First-principles data

ordered BeSe<sub>0.5</sub>S<sub>0.5</sub> (Pna2<sub>1</sub>), substitutional P impurity at the S site by the study of a defect (r2SCAN, against HSE06's band edges, with one trapped carrier's self-interaction removed) => E<sub>f</sub>(defect) at E<sub>F</sub> = (E<sub>V</sub> + E<sub>C</sub>)/2 for the most favorable chemical potentials 0.29 eV
CsSrDySe<sub>3</sub> (P2<sub>1</sub>/c), substitutional As impurity at the Se site by the study of a defect (r2SCAN, against HSE06's band edges, with one trapped carrier's self-interaction removed) => E<sub>f</sub>(defect) at E<sub>F</sub> = (E<sub>V</sub> + E<sub>C</sub>)/2 for the most favorable chemical potentials 0.67 eV
CsCuMgTe<sub>2</sub> (I-4m2), substitutional Li impurity at the Mg site by the study of a defect (r2SCAN+rVV10, against HSE06's band edges) => E<sub>f</sub>(defect) at E<sub>F</sub> = (E<sub>V</sub> + E<sub>C</sub>)/2 for the most favorable chemical potentials -0.37 eV
SiI<sub>3</sub> (Pnma), H at an interstitial site by the study of a defect (r2SCAN+rVV10, against HSE06's band edges) => E<sub>f</sub>(defect) at E<sub>F</sub> = (E<sub>V</sub> + E<sub>C</sub>)/2 for the most favorable chemical potentials 2.10 eV
TaS<sub>2</sub>I<sub>2</sub> (C2/m), H at an interstitial site by the study of a defect (r2SCAN+rVV10, against HSE06's band edges) => E<sub>f</sub>(defect) at E<sub>F</sub> = (E<sub>V</sub> + E<sub>C</sub>)/2 for the most favorable chemical potentials 1.33 eV
Ba3GeO (Pnma), interstitial H by the study of a defect (r2SCAN+rVV10, against HSE06's band edges) => E<sub>f</sub>(defect) at E<sub>F</sub> = (E<sub>V</sub> + E<sub>C</sub>)/2 for the most favorable chemical potentials 0.62 eV
Ba<sub>3</sub>Sr<sub>9</sub>Bi<sub>4</sub>Br<sub>12</sub> (Pmmm), H at an interstitial site by the study of a defect (r2SCAN, against HSE06's band edges, with one trapped carrier's self-interaction removed) => E<sub>f</sub>(defect) at E<sub>F</sub> = (E<sub>V</sub> + E<sub>C</sub>)/2 for the most favorable chemical potentials 1.05 eV
BAs (R-3m), H at an interstitial site by the study of a defect (r2SCAN+rVV10, against HSE06's band edges) => E<sub>f</sub>(defect) at E<sub>F</sub> = (E<sub>V</sub> + E<sub>C</sub>)/2 for the most favorable chemical potentials 2.25 eV
Li<sub>5</sub>In<sub>2</sub>SbTe<sub>2</sub>Se<sub>2</sub>S<sub>4</sub> (P2), Te vacancy by the study of a defect (r2SCAN+rVV10, against HSE06's band edges) => E<sub>f</sub>(defect) at E<sub>F</sub> = (E<sub>V</sub> + E<sub>C</sub>)/2 for the most favorable chemical potentials 1.81 eV
MgAl2O4 spinel (Fd-3m), interstitial Ag by the study of a defect (r2SCAN, against HSE06's band edges) => E<sub>f</sub>(defect) at E<sub>F</sub> = (E<sub>V</sub> + E<sub>C</sub>)/2 for the most favorable chemical potentials 6.68 eV, interstitial incorporation energy of silver from its elemental phase, with the Fermi level at the centre of the band gap 6.68 eV
SrTm2O4 (Cmcm), interstitial H by the study of a defect (r2SCAN, against HSE06's band edges) => E<sub>f</sub>(defect) at E<sub>F</sub> = (E<sub>V</sub> + E<sub>C</sub>)/2 for the most favorable chemical potentials 0.23 eV
Ag<sub>3</sub>In<sub>2</sub>(PO<sub>4</sub>)<sub>3</sub> (C2/c), substitutional Si impurity at the P site by the study of a defect (r2SCAN+rVV10, against HSE06's band edges, with one trapped carrier's self-interaction removed) => E<sub>f</sub>(defect) at E<sub>F</sub> = (E<sub>V</sub> + E<sub>C</sub>)/2 for the most favorable chemical potentials 1.07 eV
ordered Cd<sub>0.8</sub>Zn<sub>0.2</sub>O (Cmc2<sub>1</sub>), substitutional F impurity at the O site by the study of a defect (r2SCAN+rVV10, against HSE06's band edges) => E<sub>f</sub>(defect) at E<sub>F</sub> = (E<sub>V</sub> + E<sub>C</sub>)/2 for the most favorable chemical potentials -1.75 eV
Rb<sub>2</sub>Cu<sub>2</sub>HfSe<sub>4</sub> (P4<sub>2</sub>/mcm), H at an interstitial site by the study of a defect (r2SCAN, against HSE06's band edges, with one trapped carrier's self-interaction removed) => E<sub>f</sub>(defect) at E<sub>F</sub> = (E<sub>V</sub> + E<sub>C</sub>)/2 for the most favorable chemical potentials 1.92 eV
Sr4Sb2O (I-42d), interstitial H by the study of a defect (r2SCAN, against HSE06's band edges) => E<sub>f</sub>(defect) at E<sub>F</sub> = (E<sub>V</sub> + E<sub>C</sub>)/2 for the most favorable chemical potentials 1.19 eV
BSe (P-3m1), interstitial H by the study of a defect (r2SCAN+rVV10, against HSE06's band edges) => E<sub>f</sub>(defect) at E<sub>F</sub> = (E<sub>V</sub> + E<sub>C</sub>)/2 for the most favorable chemical potentials 2.75 eV
chalcopyrite CuBSe<sub>2</sub>, H at an interstitial site by the study of a defect (r2SCAN, against HSE06's band edges) => E<sub>f</sub>(defect) at E<sub>F</sub> = (E<sub>V</sub> + E<sub>C</sub>)/2 for the most favorable chemical potentials 1.40 eV
BeSiN2 (P41212), interstitial F by the study of a defect (r2SCAN, against HSE06's band edges) => E<sub>f</sub>(defect) at E<sub>F</sub> = (E<sub>V</sub> + E<sub>C</sub>)/2 for the most favorable chemical potentials 4.03 eV, interstitial incorporation energy of fluorine from its elemental phase, with the Fermi level at the centre of the band gap -0.32 eV
MgGa<sub>2</sub>SiN<sub>4</sub> (Pmn2<sub>1</sub>), substitutional B impurity at the Si site by the study of a defect (r2SCAN, against HSE06's band edges, with one trapped carrier's self-interaction removed) => E<sub>f</sub>(defect) at E<sub>F</sub> = (E<sub>V</sub> + E<sub>C</sub>)/2 for the most favorable chemical potentials 1.87 eV
Th<sub>2</sub>O<sub>2</sub>TeS (P4/nmm), H at an interstitial site by the study of a defect (r2SCAN+rVV10, against HSE06's band edges) => E<sub>f</sub>(defect) at E<sub>F</sub> = (E<sub>V</sub> + E<sub>C</sub>)/2 for the most favorable chemical potentials 1.43 eV
ZrTa<sub>2</sub>O<sub>7</sub> (Cm), H at an interstitial site by the study of a defect (r2SCAN, against HSE06's band edges) => E<sub>f</sub>(defect) at E<sub>F</sub> = (E<sub>V</sub> + E<sub>C</sub>)/2 for the most favorable chemical potentials 0.09 eV
SrPbAlTaO<sub>6</sub> (F-43m), substitutional N impurity at the O site by the study of a defect (r2SCAN, against HSE06's band edges) => E<sub>f</sub>(defect) at E<sub>F</sub> = (E<sub>V</sub> + E<sub>C</sub>)/2 for the most favorable chemical potentials 2.69 eV
BaO (P6<sub>3</sub>/mmc), substitutional Cs impurity at the Ba site by the study of a defect (r2SCAN, against HSE06's band edges, with one trapped carrier's self-interaction removed) => E<sub>f</sub>(defect) at E<sub>F</sub> = (E<sub>V</sub> + E<sub>C</sub>)/2 for the most favorable chemical potentials -0.27 eV
sulvanite Cu<sub>3</sub>TaS<sub>4</sub>, substitutional Ni impurity at the Cu site by the study of a defect (r2SCAN, against HSE06's band edges) => E<sub>f</sub>(defect) at E<sub>F</sub> = (E<sub>V</sub> + E<sub>C</sub>)/2 for the most favorable chemical potentials 0.43 eV
ordered BeTe<sub>0.5</sub>Se<sub>0.5</sub> (I-42d), substitutional As impurity at the Se site by the study of a defect (r2SCAN, against HSE06's band edges) => E<sub>f</sub>(defect) at E<sub>F</sub> = (E<sub>V</sub> + E<sub>C</sub>)/2 for the most favorable chemical potentials 0.09 eV
TiGe<sub>3</sub>O<sub>8</sub> (P2<sub>1</sub>/c), Cu at an interstitial site by the study of a defect (r2SCAN, against HSE06's band edges, with one trapped carrier's self-interaction removed) => E<sub>f</sub>(defect) at E<sub>F</sub> = (E<sub>V</sub> + E<sub>C</sub>)/2 for the most favorable chemical potentials 2.19 eV, interstitial incorporation energy of copper from its elemental phase, with the Fermi level at the centre of the band gap 2.19 eV
ordered CdTe<sub>0.25</sub>Se<sub>0.75</sub> (Pmm2), substitutional Na impurity at the Cd site by the study of a defect (r2SCAN+rVV10, against HSE06's band edges, with one trapped carrier's self-interaction removed) => E<sub>f</sub>(defect) at E<sub>F</sub> = (E<sub>V</sub> + E<sub>C</sub>)/2 for the most favorable chemical potentials 0.82 eV
MgSb<sub>2</sub>S<sub>4</sub> (Pnma), substitutional Sn impurity at the Sb site by the study of a defect (r2SCAN, against HSE06's band edges) => E<sub>f</sub>(defect) at E<sub>F</sub> = (E<sub>V</sub> + E<sub>C</sub>)/2 for the most favorable chemical potentials 0.42 eV, acceptor-related emission peak energy 0.82 eV
double perovskite Ba<sub>2</sub>InTaO<sub>6</sub>, substitutional K impurity at the Ba site by the study of a defect (r2SCAN, against HSE06's band edges, with one trapped carrier's self-interaction removed) => E<sub>f</sub>(defect) at E<sub>F</sub> = (E<sub>V</sub> + E<sub>C</sub>)/2 for the most favorable chemical potentials -0.88 eV
AlNbO<sub>3</sub> (P-6m2), H at an interstitial site by the study of a defect (r2SCAN, against HSE06's band edges) => E<sub>f</sub>(defect) at E<sub>F</sub> = (E<sub>V</sub> + E<sub>C</sub>)/2 for the most favorable chemical potentials 2.32 eV
Cu2MgGeO4 (P2/c), interstitial H by the study of a defect (r2SCAN, against HSE06's band edges) => E<sub>f</sub>(defect) at E<sub>F</sub> = (E<sub>V</sub> + E<sub>C</sub>)/2 for the most favorable chemical potentials 1.65 eV
H-type La2Si2O7 (P-1), F on O's site by the study of a defect (r2SCAN, against HSE06's band edges) => E<sub>f</sub>(defect) at E<sub>F</sub> = (E<sub>V</sub> + E<sub>C</sub>)/2 for the most favorable chemical potentials -0.17 eV